Calculated properties

r2SCAN gives 4M-yttrium selenide fluoride a distance to the next valence band of 0.18 eV.

r2SCAN predicts that Ba2B5O9(OH) (P21/c) has a distance to the next valence band of 0.00 eV.

r2SCAN+rVV10 predicts that Ba4Bi2S (I4/mmm) has a distance to the next valence band of 0.12 eV.

r2SCAN+rVV10 gives Al₂Br₇K (No. 14) a distance to the next valence band of 0.00 eV.